Computed values

r2SCAN run on trigonal Al₆Co₅Li in P3̄m1 finished: bulk modulus = 168 GPa
r2SCAN run on (011̄8) rhombohedral GaO₂Pb surface in R3̄m finished: work function = 3.5 eV
r²SCAN+rVV10 run on tetragonal ordered CdTe₀.₂₅Se₀.₅S₀.₂₅ in I4̄2m finished: formation energy = -0.7 eV per atom
r2SCAN run on tetragonal HOZr₄ in I4₁md finished: density = 6.45 g/cm³, energy above competing phases = 26 meV/atom, cohesive energy = 5.81 eV/atom, states at Fermi level = 0.60 per eV per atom